DFT results

| formula | space group | method | remark | lowest optical phonon at the zone centre (negative if imaginary) [cm⁻¹] |
|---|---|---|---|---|
| ordered Zr1.5Hf1.5N4 | #166 | PET-OMat-S (machine-learned potential) | - | 65.03 |
| TiNb2TaC4 | P2/m | PET-MAD-S 1.6 (machine-learned potential) | - | 105.6 |
| barium lead titanium oxide (BaPbTi2O6) | #25 | GGA-PBE | - | 68.66 |
| AlBN2 | #187 | PBE+D3(BJ) | doubtful | -79.82 |